{"formula": "Ba3CaSn2Bi2", "sg": "Fmmm", "xc": "r2SCAN", "average nearest-neighbor distance around Ba (CN = 12) [Å]": 3.716}